Relaxed structures from a DFT study of these cases:
- N on O's site with added H near the interface of amorphous SiO2 on amorphous InGaZnO4
- N on O's site near the interface of amorphous SiO2 on amorphous InGaZnO4

They can include metastable forms and reference structures, such as a clean host or a free molecule. Learned potentials proposed many of the starting structures, and made any amorphous part.

A periodic cell (Ga20HIn20NO149Si35Zn20, charge +5, net moment 1 μB), relaxed in r2SCAN:
246
Lattice="11 0 0 0 11 0 0 0 26.3236" pbc="T T T"
O 6.843 4.499 0.03
O 4.653 10.219 0.001
Si 9.198 10.033 0.136
O 7.521 9.919 0.169
Zn 8.889 2.038 0.362
O 1.502 7.401 0.433
O 6.68 1.84 0.518
Zn 0.409 5.704 0.461
O 2.158 2.379 0.616
O 4.618 3.649 0.594
O 1.909 10.192 0.595
Ga 6.15 0.091 0.717
O 9.681 0.418 0.763
In 5.3 5.734 0.828
O 9.466 5.986 0.932
O 9.836 8.882 1.131
O 6.334 7.595 1.278
Ga 0.677 8.641 1.605
In 1.623 0.805 1.842
In 8.39 7.444 1.788
O 9.087 3.221 1.921
Zn 3 3.689 1.904
O 1.112 4.637 2.028
Zn 5.213 8.833 2.51
O 5.988 10.697 2.519
O 3.282 8.357 2.597
Ga 10.7 3.568 2.689
O 4.402 5.344 2.674
Zn 7.905 2.277 2.974
O 0.179 7.414 3.016
O 0.761 10.022 2.998
O 0.415 1.919 3.08
O 3.184 0.197 3.172
O 6.166 2.703 3.62
O 3.356 2.844 3.631
O 8.134 8.486 3.571
Zn 0.957 5.772 3.681
Zn 3.872 6.902 3.728
Ga 2.494 9.597 3.671
Ga 5.518 4.443 3.832
Zn 7.451 10.261 3.832
In 4.848 1.081 3.993
O 7.058 5.495 3.978
In 10.597 0.45 4.307
O 8.522 0.927 4.25
O 10.502 4.463 4.337
O 5.275 8.113 4.462
In 10.008 8.129 4.574
H 6.956 2.993 4.931
O 2.488 6.159 4.859
Zn 6.943 7.302 4.99
Ga 2.402 2.284 5.082
In 8.672 4.903 5.222
O 6.193 10.838 5.279
O 2.518 9.182 5.476
O 10.02 9.925 5.546
O 1.151 1.018 5.563
O 4.831 4.526 5.565
O 7.46 3.189 5.779
O 8.714 6.914 5.773
O 3.806 1.282 5.898
O 0.217 7.273 6.112
Ga 1.987 7.54 6.109
Zn 5.12 9.269 6.077
In 7.61 1.042 6.325
O 1.949 3.672 6.282
Ga 3.209 5.047 6.342
Zn 0.132 3.743 6.914
In 2.12 10.776 6.937
Ga 5.71 3.717 6.994
O 6.369 8.04 7.099
N 9.991 2.061 7.3
O 9.539 4.863 7.282
O 2.942 6.606 7.36
Ga 10.011 6.733 7.438
Zn 10.263 9.7 7.431
O 5.997 1.945 7.513
O 4.226 10.102 7.621
Ga 4.477 0.949 7.706
O 8.284 10.667 7.743
O 6.714 5.056 7.786
O 10.616 1.124 7.91
O 4.053 4.105 7.996
O 8.795 2.362 8.117
Ga 7.599 8.961 8.087
O 1.058 9.483 8.141
O 9.256 8.193 8.283
O 2.716 1.311 8.39
Zn 5.812 6.736 8.479
Ga 2.559 3.131 8.63
Ga 8.109 4.124 8.611
O 0.823 3.639 8.818
O 0.345 6.402 8.801
Zn 9.144 0.708 9.313
In 2.308 6.933 9.386
O 4.337 7.618 9.488
O 4.914 0.642 9.716
Ga 10.86 4.903 9.741
O 6.883 9.111 9.792
In 4.753 9.556 9.829
O 6.793 3.295 9.852
Zn 5.011 4.302 9.926
O 9.006 4.985 9.987
Zn 0.991 9.621 10.077
Ga 6.352 1.551 10.24
O 3.395 3.066 10.364
O 6.227 6.052 10.485
O 3.458 5.611 10.62
O 10.311 10.572 10.572
O 7.874 0.69 10.778
O 2.847 10.09 10.827
In 3.027 1.117 10.928
O 1.417 7.988 11.073
In 8.425 9.497 11.18
Ga 7.917 5.884 11.262
O 9.841 2.592 11.428
O 0.632 5.053 11.391
Ga 4.739 6.752 11.407
Zn 2.457 4.255 11.584
O 8.91 7.368 11.712
Ga 10.639 0.975 11.882
O 1.303 1.723 11.973
O 5.904 2.117 12.016
In 7.947 2.738 12.126
O 4.815 8.517 12.073
In 0.259 6.914 12.449
O 7.514 4.702 12.638
Zn 10.786 3.865 12.686
In 2.756 8.989 12.823
O 3.647 1.13 12.975
O 4.547 5.733 13.098
O 7.647 9.464 13.089
O 9.904 10.995 13.268
Si 5.182 1.475 13.376
O 2.407 4.207 13.511
O 2.22 6.92 13.457
O 10.204 5.532 13.643
Ga 5.784 9.132 13.648
O 5.933 0.086 13.706
Zn 8.578 7.832 13.71
O 10.479 8.424 13.668
O 1.382 10.281 13.717
In 1.988 2.002 14.047
Si 3.104 5.641 13.963
O 8.287 2.058 14.12
O 10.902 2.634 14.148
In 5.969 4.468 14.089
Si 10.857 9.936 14.113
Zn 7.879 0.14 14.156
O 6.611 7.606 14.432
O 5.241 2.637 14.456
O 4.082 9.178 14.557
Si 9.548 2.573 15.058
Si 9.823 5.493 15.229
O 9.154 4.061 15.545
O 3.532 5.628 15.508
O 8.723 6.706 15.472
O 10.352 10.092 15.648
O 6.511 5.281 15.796
Si 7.065 6.76 15.766
O 2.184 2.03 16.003
O 0.142 5.716 16.096
Si 4.051 9.665 16.143
O 9.794 1.582 16.288
O 5.409 10.536 16.27
O 7.914 10.828 16.367
O 2.749 10.521 16.52
Si 9.534 0.035 16.68
O 4.43 3.69 17.028
Si 3.647 5.087 17.058
O 6.684 7.526 17.113
O 4.206 8.427 17.145
Si 6.517 0.167 17.245
Si 2.478 0.999 17.192
O 6.302 1.76 17.371
O 2.137 4.946 17.628
Si 0.629 5.533 17.634
Si 5.271 7.501 17.942
Si 4.976 2.509 17.977
O 4.538 6.07 17.986
O 3.798 1.398 18.06
O 1.229 0.941 18.208
O 9.904 10.751 18.199
O 0.618 7.018 18.271
O 10.587 4.567 18.417
O 6.52 10.482 18.699
Si 10.888 0.739 19.071
O 10.021 2.096 19.255
O 5.389 3.101 19.427
O 5.73 8.061 19.389
O 2.634 8.129 19.619
Si 10.311 3.616 19.704
Si 1.183 7.407 19.726
Si 5.898 9.601 19.913
O 3.129 4.018 20.357
O 4.383 9.991 20.35
O 0.241 0.074 20.484
O 0.185 8.427 20.486
O 0.644 3.524 20.597
O 9.099 4.209 20.645
O 1.358 6.043 20.571
Si 4.701 3.874 20.658
O 5.253 5.39 20.866
Si 3.345 8.868 20.882
Si 1.775 4.561 21.024
O 6.796 9.773 21.232
Si 0.61 9.754 21.328
O 2.186 9.642 21.703
O 4.037 7.695 21.79
O 4.917 3.062 22.046
Si 4.989 6.425 22.076
Si 8.794 4.02 22.22
O 7.504 3.102 22.486
O 6.45 6.971 22.483
O 1.921 4.606 22.633
O 10.825 9.812 22.724
Si 6.756 10.402 22.735
O 6.071 0.862 22.773
O 10.148 3.44 22.896
Si 6.096 2.449 22.952
O 8.871 8.06 22.98
O 8.517 5.42 23.108
O 8.319 10.646 23.126
O 4.349 5.558 23.333
Si 7.812 6.903 23.291
Si 9.431 9.527 23.426
Si 2.919 4.95 23.825
O 6.028 9.436 23.792
O 5.818 2.803 24.535
Si 10.535 3.371 24.455
O 0.692 2.281 24.748
O 2.997 3.569 24.709
O 2.275 6.162 24.721
O 7.483 6.92 24.919
O 2.826 8.931 24.923
O 2.899 0.78 25.028
O 9.722 9.577 25.02
O 10.817 4.836 25.138
O 9.068 3.058 25.154
Si 2.224 2.263 25.301
In 8.654 5.168 25.539
In 6.016 8.441 25.516
Si 2.697 7.446 25.595
Si 3.067 10.323 25.751
Si 5.931 3.139 26.097
O 4.263 7.166 26.053

A periodic cell (Ga20HIn20NO149Si35Zn20, charge +5, net moment 1 μB), relaxed in r2SCAN:
246
Lattice="11 0 0 0 11 0 0 0 26.3236" pbc="T T T"
O 6.888 4.462 0.031
O 7.564 9.906 0.25
Si 9.261 10.031 0.173
O 4.544 10.204 0.319
O 6.687 1.825 0.433
Zn 8.847 2.065 0.416
Zn 0.418 5.676 0.438
O 1.528 7.342 0.505
O 2.1 2.506 0.646
O 4.629 3.685 0.568
Ga 6.187 0.09 0.699
O 9.701 0.457 0.705
In 5.374 5.734 0.839
O 9.523 5.922 0.913
O 1.87 10.318 0.861
O 6.572 7.416 1.122
O 9.956 8.925 1.181
In 8.551 7.432 1.813
Ga 0.803 8.572 1.791
Zn 3.01 3.847 1.87
O 9.072 3.217 2.007
In 1.866 1.036 2.069
O 1.061 4.645 2.11
Zn 4.472 9.437 2.506
O 5.912 10.886 2.507
O 4.278 5.389 2.637
Ga 10.677 3.559 2.756
O 2.595 8.402 2.8
O 10.877 7.311 2.999
Zn 7.766 2.484 3.095
O 0.4 1.927 3.245
O 5.956 2.855 3.321
O 3.278 10.918 3.314
O 3.055 2.526 3.401
O 8.097 8.613 3.526
O 0.403 9.901 3.456
Zn 3.717 6.995 3.607
Zn 0.833 5.816 3.7
Zn 7.312 10.33 3.737
Ga 5.536 4.572 3.775
O 7.001 5.694 3.807
In 4.842 1.221 3.974
Ga 2.138 9.711 4.083
O 8.441 1.004 4.192
O 5.053 8.312 4.228
In 10.463 0.547 4.452
O 10.408 4.413 4.471
In 9.939 8.353 4.54
O 2.392 6.164 4.847
Zn 6.812 7.511 4.754
Ga 2.324 2.202 5.093
In 8.472 4.969 5.146
O 6.107 10.932 5.225
O 1.313 0.671 5.512
O 4.791 4.68 5.458
O 8.615 6.985 5.643
O 9.531 10.108 5.746
O 7.384 3.332 5.789
O 2.531 9.132 5.766
O 3.91 1.618 5.866
Zn 4.986 9.388 5.977
O 1.788 3.646 6.133
O 0.112 7.526 6.091
Ga 1.896 7.459 6.143
In 7.533 1.22 6.169
Ga 3.133 4.993 6.281
Zn 10.927 3.86 6.478
H 9.835 9.951 6.651
Ga 5.745 3.817 6.836
O 6.292 8.199 6.949
N 9.871 2.034 7.226
Ga 9.774 6.874 7.215
O 9.534 4.993 7.254
In 1.988 10.684 7.253
O 2.7 6.469 7.418
O 6.004 2.084 7.52
Ga 4.443 1.115 7.643
O 4.152 10.264 7.588
O 10.729 1.206 7.766
O 3.97 4.096 7.772
O 6.684 5.138 7.782
O 7.612 0.055 7.926
Ga 7.471 9.2 7.982
O 9.098 8.371 8.062
O 9.082 2.507 8.29
Zn 5.755 6.767 8.32
O 2.689 1.446 8.413
Ga 8.106 4.19 8.548
Ga 2.565 3.317 8.621
O 1.343 9.293 8.632
O 0.759 3.764 8.846
O 0.128 6.794 8.861
Ga 6.933 1.192 9.319
Zn 10.495 8.699 9.312
In 2.277 7.293 9.354
O 4.411 7.662 9.396
O 5.088 0.787 9.609
Zn 10.855 2.131 9.586
Ga 10.797 5.188 9.653
O 6.819 9.045 9.719
In 4.817 9.658 9.708
O 7.061 3.052 9.788
O 8.961 5.09 9.937
O 3.368 3.26 10.362
Zn 5.329 3.825 10.443
Zn 1.278 9.988 10.536
O 6.078 5.704 10.571
O 3.106 5.948 10.727
O 10.061 10.024 10.666
O 1.005 0.949 10.758
In 3.186 1.219 10.764
O 7.718 0.603 10.926
O 3.233 10.171 11.008
O 1.434 8.156 11.211
O 9.867 2.404 11.331
Ga 7.819 5.801 11.296
Ga 4.678 6.685 11.299
In 8.088 9.524 11.323
O 0.501 5.077 11.351
Zn 2.393 4.436 11.582
Ga 10.401 0.626 11.721
O 8.511 7.412 11.748
In 7.778 2.469 11.901
O 4.894 8.336 12.128
O 5.626 2.749 12.161
Zn 10.514 3.878 12.563
O 7.727 4.493 12.6
In 0.49 6.887 12.589
O 3.286 1.536 12.854
In 2.919 9.021 12.876
O 4.578 5.673 13.092
Si 4.865 1.792 13.315
O 9.907 10.912 13.288
O 7.479 9.502 13.374
O 5.7 0.457 13.487
O 2.304 4.421 13.533
O 10.265 5.53 13.63
O 2.354 7.038 13.611
O 10.431 8.325 13.638
O 1.384 10.136 13.641
Zn 8.587 7.756 13.731
Ga 5.824 8.724 13.703
O 0.046 2.574 13.923
O 8.348 1.99 13.988
In 6.038 4.352 13.953
Si 3.212 5.72 14.026
Si 10.867 9.835 14.076
Zn 7.451 0.261 14.308
In 2.2 2.519 14.428
O 6.702 7.232 14.379
O 4.686 2.829 14.539
O 4.256 9.154 14.61
Si 9.683 2.439 14.865
Si 9.923 5.386 15.22
O 9.341 3.909 15.452
O 3.616 5.628 15.571
O 8.799 6.533 15.562
O 10.401 9.929 15.631
O 6.62 4.983 15.758
Si 7.152 6.471 15.78
O 9.998 1.459 16.088
O 0.254 5.641 16.068
Si 4.217 9.732 16.167
O 5.576 10.609 16.243
O 2.023 2.099 16.322
O 2.909 10.612 16.446
O 7.997 10.893 16.395
Si 9.646 10.971 16.603
O 6.723 7.34 17.049
O 4.45 3.701 17.14
Si 3.696 5.107 17.131
O 4.369 8.527 17.206
Si 6.631 0.218 17.308
Si 2.56 0.966 17.323
O 6.395 1.809 17.417
Si 0.666 5.528 17.637
O 2.185 4.978 17.679
Si 5.058 2.522 18.044
O 4.562 6.117 18.042
Si 5.376 7.497 17.955
O 3.921 1.367 18.115
O 10.006 10.712 18.13
O 0.596 7.02 18.256
O 1.415 0.684 18.411
O 10.629 4.55 18.4
O 6.59 10.512 18.748
Si 10.953 0.645 19.085
O 10.16 2.052 19.136
O 5.896 8.061 19.376
O 5.471 3.104 19.491
O 2.622 8.117 19.59
Si 10.378 3.558 19.661
Si 1.174 7.395 19.715
Si 5.948 9.596 19.938
O 3.168 4.025 20.348
O 4.402 9.948 20.275
O 1.361 6.018 20.532
O 0.189 8.394 20.517
O 0.113 0.024 20.552
O 0.69 3.496 20.59
O 9.123 4.07 20.576
Si 4.731 3.879 20.691
Si 3.344 8.862 20.843
O 5.288 5.39 20.895
Si 1.805 4.554 21.016
O 6.757 9.756 21.313
Si 0.6 9.722 21.366
O 2.198 9.66 21.658
O 4.043 7.697 21.757
O 4.907 3.045 22.065
Si 5.006 6.441 22.088
Si 8.814 3.953 22.157
O 7.508 3.064 22.457
O 6.456 7.021 22.481
O 1.953 4.64 22.622
O 6.075 0.85 22.824
O 10.873 9.765 22.795
Si 6.765 10.393 22.816
O 10.147 3.378 22.878
O 8.556 5.401 22.925
O 8.898 8.052 22.902
Si 6.101 2.442 22.958
Si 7.872 6.86 23.19
O 8.344 10.62 23.152
O 4.369 5.579 23.346
Si 9.448 9.487 23.448
Si 2.931 4.979 23.837
O 6.043 9.489 23.946
Si 10.544 3.341 24.439
O 5.802 2.849 24.513
O 0.708 2.255 24.728
O 2.982 3.592 24.718
O 2.312 6.211 24.724
O 7.589 6.835 24.816
O 9.678 9.475 25.05
O 10.859 4.816 25.088
O 2.732 8.996 25.115
O 2.909 0.802 25.194
O 9.093 3.05 25.172
Si 2.209 2.298 25.344
In 8.684 5.149 25.534
In 6.207 8.336 25.567
Si 2.713 7.455 25.671
Si 2.998 10.361 25.961
Si 5.939 3.147 26.077
O 4.278 7.211 26.137

A periodic cell (Ga20HIn20NO149Si35Zn20, charge +6), relaxed in HSE06:
246
Lattice="11 0 0 0 11 0 0 0 26.3236" pbc="T T T"
Si 9.114 10.072 0.026
O 6.818 4.537 0.087
O 7.451 9.934 0.11
O 4.51 10.319 0.145
Zn 8.88 2.137 0.34
Zn 0.35 5.804 0.328
O 6.624 1.889 0.442
O 9.606 0.471 0.546
O 4.563 3.728 0.511
O 1.44 7.51 0.456
Ga 6.121 0.144 0.631
O 1.983 2.413 0.618
O 1.853 10.32 0.719
In 5.259 5.78 0.819
O 9.463 6.05 0.956
O 6.38 7.531 1.108
O 9.771 8.998 1.104
Ga 0.611 8.942 1.468
In 8.343 7.535 1.706
Zn 2.991 3.744 1.75
O 9.245 3.149 1.97
O 1.137 4.793 2.004
In 1.863 0.977 2.111
O 5.995 10.821 2.45
Zn 4.658 9.343 2.546
O 4.388 5.34 2.679
O 3.009 8.17 2.738
Ga 10.76 3.738 2.802
Zn 1.641 6.383 2.99
O 0.329 7.775 3.019
O 0.668 10.344 3.01
Zn 7.952 2.422 3.072
O 3.149 2.45 3.246
O 3.353 10.787 3.277
O 0.575 2.16 3.45
O 8.184 8.539 3.528
O 6.174 2.753 3.57
Zn 7.409 10.314 3.74
Ga 5.582 4.457 3.806
Zn 4.154 6.939 3.82
Ga 2.159 9.461 3.774
In 4.824 1.169 3.923
O 7.004 5.625 3.919
O 8.545 0.972 4.302
In 10.571 0.541 4.42
O 10.137 4.484 4.378
O 5.282 8.353 4.379
In 9.982 7.989 4.538
O 2.595 6.21 4.766
Ga 2.187 2.293 4.931
Zn 6.928 7.478 4.864
O 6.156 10.96 5.179
In 8.348 4.884 5.312
O 4.883 4.621 5.51
O 1.927 9.089 5.533
O 9.931 9.819 5.542
O 1.179 0.88 5.678
O 3.829 1.765 5.697
O 8.592 6.944 5.755
O 1.805 3.806 5.962
Zn 0.142 4.678 6.019
O 0.125 6.819 5.991
Ga 1.862 7.371 6.042
Zn 5.163 9.414 6.055
In 7.432 1.214 6.22
Ga 3.207 5.008 6.246
O 7.501 3.302 6.353
H 9.907 9.723 6.503
Ga 5.653 3.776 7.02
O 6.38 8.241 7.1
In 1.853 10.564 7.121
O 3.94 10.277 7.229
O 9.505 4.935 7.275
O 2.806 6.555 7.346
Ga 9.769 6.819 7.339
Ga 4.225 1.066 7.383
N 9.653 1.498 7.565
O 5.783 1.968 7.588
O 3.911 4.132 7.795
O 10.556 0.773 7.949
O 6.584 5.16 7.893
O 7.537 0.036 7.974
O 9.248 8.439 8.073
Ga 7.563 9.185 8.15
O 2.672 1.412 8.417
O 9.396 2.42 8.379
Ga 8.074 4.143 8.443
Zn 5.737 6.829 8.369
O 1.38 9.239 8.611
Ga 2.613 3.26 8.685
O 0.134 6.654 8.774
O 0.849 3.703 8.951
In 2.321 7.29 9.296
Ga 6.761 1.088 9.373
O 4.435 7.706 9.499
Zn 10.575 8.528 9.51
Ga 10.803 5.098 9.648
Zn 0.036 2.105 9.691
O 7.079 2.953 9.677
O 5.023 0.504 9.756
O 8.952 4.99 9.895
O 6.971 8.951 9.886
In 5 9.504 10.298
O 3.442 3.209 10.401
Zn 5.405 3.796 10.473
Zn 1.346 9.948 10.498
O 6.095 5.668 10.667
O 10.116 10.091 10.695
O 1.113 0.913 10.836
In 3.256 1.141 10.785
O 3.083 5.979 10.754
O 7.638 0.544 10.951
O 1.083 8.035 10.956
Ga 7.875 5.755 11.284
O 3.177 10.059 11.254
O 9.917 2.323 11.369
O 0.486 5.025 11.36
Ga 4.674 6.616 11.376
In 8.244 9.534 11.444
Zn 2.392 4.417 11.548
Ga 10.526 0.599 11.819
O 8.619 7.339 11.781
In 7.833 2.391 11.88
O 5.693 2.67 12.127
O 4.971 8.305 12.198
In 0.479 6.859 12.547
Zn 10.497 3.855 12.584
O 7.774 4.416 12.571
O 3.337 1.531 12.87
O 4.614 5.668 13.137
In 2.964 9.087 13.131
Si 4.922 1.774 13.31
O 9.942 10.847 13.333
O 7.537 9.465 13.443
O 5.706 0.411 13.504
O 2.338 4.423 13.525
O 2.391 7.048 13.524
O 10.287 5.51 13.648
O 10.483 8.274 13.685
Zn 8.647 7.661 13.771
Ga 5.909 8.673 13.786
O 1.383 10.116 13.816
O 0.084 2.525 13.905
O 8.397 1.946 13.985
In 6.119 4.337 13.953
Si 3.223 5.723 14.027
Si 10.857 9.776 14.172
Zn 7.443 0.255 14.365
In 2.224 2.519 14.4
O 6.763 7.179 14.436
O 4.787 2.833 14.512
O 4.349 9.123 14.711
Si 9.73 2.384 14.86
Si 9.973 5.338 15.236
O 9.408 3.854 15.452
O 3.577 5.677 15.583
O 8.847 6.469 15.611
O 10.312 9.842 15.697
O 6.664 4.934 15.772
Si 7.207 6.411 15.839
O 10.06 1.396 16.067
O 0.311 5.616 16.055
O 2.073 2.067 16.275
Si 4.27 9.75 16.258
O 5.575 10.692 16.285
O 7.982 10.956 16.445
O 2.927 10.576 16.51
Si 9.63 10.953 16.643
O 4.427 3.723 17.125
Si 3.689 5.138 17.139
O 6.781 7.279 17.105
Si 2.561 0.968 17.326
O 4.47 8.552 17.278
Si 6.626 0.28 17.365
O 6.385 1.863 17.5
Si 0.671 5.55 17.636
O 2.192 5.016 17.718
O 4.579 6.127 18.047
Si 5.439 7.477 18.005
O 3.903 1.395 18.13
Si 5.02 2.566 18.069
O 0.57 7.048 18.226
O 9.99 10.729 18.17
O 1.387 0.729 18.387
O 10.608 4.587 18.375
O 6.575 10.524 18.77
Si 10.937 0.701 19.082
O 10.129 2.098 19.102
O 5.946 8.053 19.422
O 5.374 3.171 19.515
Si 10.323 3.603 19.631
O 2.574 8.135 19.578
Si 1.113 7.442 19.691
Si 5.933 9.601 19.948
O 4.379 9.926 20.26
O 3.086 4.115 20.41
O 0.136 8.48 20.444
O 9.048 4.119 20.512
O 1.255 6.083 20.545
O 0.11 0.116 20.559
O 0.614 3.552 20.585
Si 4.645 3.93 20.725
Si 3.291 8.879 20.828
O 5.237 5.424 20.945
Si 1.7 4.623 21.036
Si 0.561 9.778 21.326
O 6.731 9.817 21.314
O 2.152 9.696 21.632
O 3.947 7.714 21.763
O 4.817 3.078 22.086
Si 8.718 4.021 22.087
Si 4.898 6.468 22.122
O 7.426 3.118 22.381
O 1.801 4.699 22.647
O 6.315 7.065 22.586
O 10.804 9.779 22.739
O 6.03 0.911 22.838
O 10.046 3.458 22.825
O 8.442 5.459 22.849
O 8.788 8.09 22.832
Si 6.709 10.455 22.805
Si 6.046 2.501 22.943
Si 7.783 6.899 23.177
O 8.285 10.662 23.163
O 4.221 5.61 23.36
Si 9.378 9.503 23.377
Si 2.796 5.001 23.852
O 5.95 9.549 23.896
Si 10.421 3.438 24.381
O 5.802 2.941 24.499
O 0.557 2.34 24.715
O 2.844 3.617 24.73
O 2.182 6.218 24.778
O 7.553 6.896 24.823
O 10.714 4.913 25.046
O 2.718 9.023 24.989
O 9.628 9.437 24.977
O 2.77 0.831 25.052
O 8.968 3.163 25.116
Si 2.066 2.3 25.305
In 6.059 8.374 25.476
In 8.605 5.227 25.58
Si 2.639 7.52 25.616
Si 2.974 10.407 25.813
Si 5.905 3.205 26.066
O 4.196 7.227 26.063

A periodic cell (Ga20HIn20NO149Si35Zn20, charge +5, net moment 1 μB), relaxed in HSE06:
246
Lattice="11 0 0 0 11 0 0 0 26.3236" pbc="T T T"
O 6.803 4.569 0.048
O 4.612 10.299 0.018
O 7.472 9.935 0.138
Si 9.143 10.133 0.098
Zn 0.325 5.832 0.442
O 1.442 7.518 0.432
O 6.596 1.908 0.454
Zn 8.743 2.21 0.533
O 4.554 3.771 0.509
Ga 6.145 0.161 0.683
O 9.528 0.544 0.669
O 2.145 2.434 0.655
O 1.929 10.345 0.728
In 5.263 5.812 0.807
O 9.395 6.122 0.911
O 9.818 9.035 1.144
O 6.271 7.669 1.255
Ga 0.678 8.857 1.563
In 8.321 7.605 1.701
Zn 3.025 3.793 1.857
O 1.037 4.692 2.008
In 1.901 0.988 2.113
O 9.026 3.282 2.148
Zn 5.062 8.988 2.469
O 6.022 10.733 2.472
O 3.215 8.307 2.634
O 4.429 5.327 2.666
Ga 10.694 3.609 2.774
O 0.27 7.562 2.998
O 0.781 10.151 3.053
O 0.377 1.96 3.158
O 3.355 0.003 3.307
Zn 7.906 2.403 3.357
O 3.067 2.612 3.435
O 6.05 2.727 3.36
Zn 1.099 5.915 3.498
O 8.184 8.524 3.564
Zn 3.972 6.896 3.731
Ga 2.424 9.515 3.744
Ga 5.65 4.456 3.786
Zn 7.452 10.299 3.764
O 7.106 5.581 3.905
In 4.897 1.138 4.001
O 8.621 0.856 4.336
In 10.674 0.466 4.376
O 10.454 4.561 4.419
O 5.274 8.194 4.428
In 10.002 7.99 4.53
O 2.537 6.149 4.816
Zn 6.93 7.362 4.909
Ga 2.432 2.326 5.144
O 6.229 10.896 5.233
In 8.526 4.898 5.288
O 4.911 4.649 5.48
O 2.231 9.123 5.52
O 1.286 0.951 5.617
O 10.249 9.771 5.577
O 7.449 3.215 5.81
O 8.655 6.938 5.778
O 4.04 1.744 5.863
O 0.191 6.916 6.022
Zn 5.155 9.323 6.048
Ga 1.922 7.44 6.063
O 1.943 3.779 6.246
In 7.59 1.143 6.267
Zn 0.212 4.517 6.28
Ga 3.314 5.086 6.337
H 9.682 9.708 6.355
Ga 5.786 3.722 6.87
O 6.318 8.079 7.135
In 2.003 10.661 7.069
O 9.586 4.952 7.303
O 4.065 10.247 7.328
N 9.616 1.611 7.408
O 2.866 6.624 7.373
Ga 9.902 6.884 7.402
Ga 4.462 1.013 7.608
O 6.033 1.993 7.595
O 4.087 4.174 7.846
O 6.754 5.036 7.799
O 10.53 0.803 7.937
O 9.213 8.545 7.923
O 7.579 10.926 8.021
Ga 7.456 9.078 8.146
O 2.757 1.442 8.383
O 9.211 2.42 8.402
Zn 5.727 6.649 8.44
O 1.275 9.409 8.544
Ga 2.65 3.305 8.579
Ga 8.158 4.106 8.586
Zn 10.33 9.863 8.729
O 0.226 6.666 8.806
O 0.868 3.711 8.938
In 2.24 7.325 9.338
Ga 6.888 1.097 9.384
O 4.396 7.692 9.484
O 5.077 0.572 9.609
Zn 10.962 2.096 9.565
Ga 10.848 5.122 9.658
O 7.081 2.976 9.807
O 8.991 5.052 9.949
O 6.941 8.92 9.908
In 4.962 9.532 10.181
O 3.433 3.209 10.35
Zn 5.361 3.793 10.435
Zn 1.233 9.902 10.52
O 6.082 5.708 10.558
O 10.108 10.166 10.635
In 3.189 1.169 10.703
O 3.082 5.91 10.662
O 1.055 0.938 10.775
O 7.666 0.54 10.991
O 3.193 10.149 11.108
O 1.475 8.13 11.249
O 9.89 2.401 11.343
Ga 7.84 5.786 11.298
Ga 4.628 6.633 11.3
O 0.502 5.068 11.373
In 8.27 9.497 11.425
Zn 2.395 4.394 11.53
Ga 10.491 0.688 11.788
O 8.571 7.355 11.828
In 7.805 2.436 11.89
O 4.888 8.311 12.141
O 5.652 2.704 12.16
Zn 10.534 3.863 12.577
O 7.688 4.463 12.577
In 0.441 6.875 12.559
O 3.287 1.524 12.81
In 2.846 8.993 12.925
O 4.548 5.651 13.082
Si 4.859 1.75 13.282
O 9.903 10.837 13.252
O 7.475 9.462 13.408
O 5.666 0.399 13.456
O 2.306 4.369 13.502
O 10.264 5.501 13.644
O 2.316 6.993 13.599
O 10.425 8.291 13.671
Ga 5.804 8.722 13.732
Zn 8.567 7.706 13.8
O 1.36 10.115 13.753
O 0.045 2.51 13.906
In 6.011 4.309 13.919
O 8.361 1.942 13.966
Si 3.174 5.681 14.01
Si 10.836 9.797 14.121
Zn 7.413 0.246 14.294
In 2.221 2.476 14.392
O 6.64 7.23 14.437
O 4.689 2.778 14.514
O 4.218 9.152 14.613
Si 9.683 2.398 14.848
Si 9.896 5.347 15.218
O 9.333 3.863 15.43
O 8.751 6.478 15.546
O 3.559 5.597 15.559
O 6.586 4.93 15.72
O 10.299 9.898 15.651
Si 7.106 6.415 15.792
O 9.986 1.432 16.079
O 0.197 5.619 16.094
Si 4.181 9.726 16.172
O 5.507 10.652 16.217
O 2.018 2.049 16.27
O 7.934 10.929 16.388
O 2.86 10.559 16.515
Si 9.58 10.97 16.614
O 4.386 3.696 17.141
Si 3.632 5.1 17.124
O 6.72 7.232 17.104
O 4.407 8.512 17.178
Si 6.563 0.242 17.288
Si 2.503 0.952 17.326
O 6.325 1.824 17.44
O 2.127 4.968 17.682
Si 0.611 5.525 17.656
O 4.492 6.115 18.031
Si 5.358 7.463 17.961
O 3.851 1.368 18.131
Si 4.981 2.525 18.058
O 9.924 10.752 18.148
O 0.559 7.029 18.241
O 1.322 0.742 18.39
O 10.569 4.574 18.444
O 6.527 10.494 18.696
Si 10.875 0.692 19.092
O 10.07 2.092 19.19
O 5.859 8.052 19.376
O 5.384 3.115 19.502
O 2.579 8.131 19.574
Si 10.3 3.599 19.713
Si 1.133 7.41 19.696
Si 5.908 9.598 19.902
O 4.369 9.945 20.265
O 3.084 4.011 20.384
O 0.063 0.049 20.544
O 1.314 6.034 20.512
O 0.148 8.415 20.48
O 0.609 3.52 20.637
O 9.076 4.163 20.645
Si 4.65 3.886 20.704
Si 3.297 8.876 20.826
O 5.188 5.403 20.894
Si 1.731 4.577 21.034
O 6.76 9.833 21.232
Si 0.556 9.738 21.333
O 2.151 9.687 21.625
O 3.975 7.714 21.751
O 4.853 3.068 22.078
Si 4.922 6.454 22.085
Si 8.751 4.035 22.223
O 7.451 3.132 22.464
O 6.379 7.01 22.474
O 1.86 4.701 22.633
Si 6.748 10.444 22.739
O 6.062 0.899 22.819
O 10.829 9.742 22.759
Si 6.059 2.487 22.964
O 10.07 3.457 22.956
O 8.812 8.079 22.962
O 8.455 5.454 23.062
O 8.322 10.665 23.093
O 4.274 5.614 23.347
Si 7.749 6.928 23.265
Si 9.403 9.526 23.423
Si 2.839 5.022 23.845
O 6.021 9.473 23.783
O 5.777 2.912 24.513
Si 10.457 3.431 24.518
O 2.887 3.642 24.722
O 2.215 6.256 24.729
O 0.613 2.35 24.823
O 7.417 6.951 24.888
O 2.742 9.044 24.98
O 9.668 9.582 25.016
O 2.834 0.855 25.052
O 10.751 4.923 25.134
Si 2.148 2.327 25.347
O 9.013 3.157 25.258
In 8.598 5.253 25.541
In 5.963 8.497 25.502
Si 2.638 7.54 25.604
Si 3.016 10.424 25.811
O 4.206 7.247 26.045
Si 5.882 3.225 26.074
